{"compound": "c-diindium trioxide", "system": "F-on-O substitution complexed with a Ge-on-In substitution", "method": "r²SCAN", "binding energy (positive if they attract) (F_O(+1) + Ge_In(+1) → F_O–Ge_In(+2)) [eV]": -0.26}
{"compound": "MoO6Sr2Ta", "space_group": "I4/m", "system": "(0 0 1) surface plane, TaMoO4-terminated, with Sr2O2 beneath, from the bulk band edges", "method": "r2SCAN+U", "ionization energy [eV]": 3.92}
{"compound": "Ag2Ti4O9", "space_group": "C2/m", "system": "interstitial H, in equilibrium with the phases into which the crystal would decompose", "method": "r2SCAN with HSE06 band edges", "formation energy with Fermi level at valence band top (charge +1) [eV]": -0.72, "formation energy with Fermi level at valence band top (charge 0) [eV]": 1.82, "formation energy with Fermi level at valence band top (charge -1) [eV]": 4.47}
{"compound": "Sr3Te2S", "space_group": "I4/mmm", "system": "Li on Sr's site, site 2a at 0 0 0, in the growth that favours it most", "method": "r2SCAN+rVV10 with HSE06 band edges", "remark": "further charges may be stable", "formation energy with Fermi level in mid gap [eV]": 0.22}
{"compound": "dichlorodioxomolybdenum(VI)", "space_group": "Pmm2", "method": "r2SCAN+rVV10", "nearest neighbours (Mo–O) [Å]": 1.69, "nearest neighbours (Mo–Cl) [Å]": 2.30}
{"compound": "CaNiSn2", "space_group": "Cmcm", "system": "(0 0 1) surface plane, Sn-terminated, with CaNi beneath", "method": "r²SCAN", "tensile surface stress averaged over directions [N/m]": 1.8}
{"compound": "H4K2Mg", "space_group": "I4/mmm", "system": "Al-on-Mg substitution", "method": "r2SCAN with HSE06 band edges", "unpaired electrons (charge +1)": 0.00, "unpaired electrons (charge 0)": 1}
{"compound": "CsS2Tm", "space_group": "R-3m", "method": "r2SCAN+rVV10 with HSE06 band edges", "p type limit above valence band [eV]": -0.30, "n type limit below conduction band [eV]": -0.85}
{"compound": "BaSrMn2O6", "space_group": "P63/mmc", "system": "(10-12) surface, ending in half a plane of O over Mn, from the bulk band edges", "method": "HSE", "ionization energy [eV]": 6.94}
{"compound": "ceria (CeO2)", "space_group": "Fm-3m", "system": "F on O's site", "method": "r2SCAN with HSE06 band edges", "remark": "further charges may be stable", "transition level above valence band (+1/0) [eV]": 3.06, "transition level below conduction band (+1/0) [eV]": 0.45}
{"compound": "w-boron nitride", "system": "Si-on-N substitution", "method": "r2SCAN with HSE06 band edges", "remark": "further charges may be stable", "unpaired electrons (charge +1)": 2, "unpaired electrons (charge 0)": 1, "unpaired electrons (charge -1)": 0.00}
{"compound": "L21 GaMnNi2", "system": "(1 1 1) surface plane, Ni-terminated, with Ga beneath", "method": "r²SCAN", "work function [eV]": 4.26}
{"compound": "Rb2PdI6", "space_group": "Fm-3m", "system": "(100) surface, ending in half a plane of Rb over I", "method": "r2SCAN+rVV10", "tensile surface stress averaged over directions [N/m]": 0.1}
{"compound": "Ga2Ge2O8Sr", "space_group": "P2_1/c", "system": "Ge on the Ga site, site 4e at 0.07 0.69 0.05, in the growth that favours it most", "method": "r2SCAN with HSE06 band edges", "formation energy with Fermi level at valence band top (charge +1) [eV]": -3.38, "formation energy with Fermi level at valence band top (charge -1) [eV]": 5.60}
{"compound": "Ca5CoO6", "space_group": "C2/m", "system": "(1 0 -1) surface plane, Ca5CoO6-terminated, with Ca5CoO6 beneath", "method": "r2SCAN+U", "moment within spheres of topmost atoms (Co) [μB]": 2.58}
{"compound": "ordered Cd0.75Zn0.25O", "space_group": "Pmn2_1", "system": "Cd vacancy defect, site 2a at 0 0.16 0, in the growth that favours it most", "method": "r2SCAN with HSE06 band edges", "remark": "further charges may be stable", "formation energy with Fermi level at valence band top (charge +2) [eV]": 3.10, "formation energy with Fermi level at valence band top (charge +1) [eV]": 3.90, "formation energy with Fermi level at valence band top (charge 0) [eV]": 4.88, "formation energy with Fermi level at valence band top (charge -1) [eV]": 4.96, "formation energy with Fermi level at valence band top (charge -2) [eV]": 5.87}